DFT results

When solid Y(C11H24N3)(C5H5)2 (C11H24N3 has SMILES CC(C)[N-]C(=NC(C)(C)C)NC(C)C) (molecular crystal, space group Pbca, 8 formula units per primitive cell, hypothetical packing copied from the Er analogue) is calculated with rev-vdW-DF2, the mean Y–N bond distance is 2.304 Å, the mean Y–C bond distance is 2.671 Å, the shortest intermolecular C···H distance is 2.68 Å, the shortest H···H contact between neighboring molecules is 2.15 Å and the shortest C···C contact between neighboring molecules is 3.49 Å.